DFT results

* HgZn3Te4 (Pmn21), (010) surface: r2SCAN surface energy σ 0.21 J m-2
* ScAlN2 (Pmc21): r2SCAN (remark: without LO-TO splitting) highest phonon wavenumber at q = 0 (without LO–TO splitting) 737 cm-1